First-principles data

crystal & symmetry & case & theory & remark & result \\
\hline
AgAl & Fd$\bar{3}$m & (001) facet, 8.0 Å thick layer & HSE06 & doubtful: it includes the strain energy of another functional's geometry & surface energy 1.03 J/m2 \\
α-NiMoO4 & C2/m & Zn substituting for Ni (site 2 of 2), 1 in 4 & AM05 & - & net spin moment of the cell 6 μB; largest spin moment on one atom 1.493 μB \\